Computed values

According to DFT (r2SCAN), MnHgBr2 (C2/m) has a max. atomic spin moment ms of 4.474 Bohr magnetons.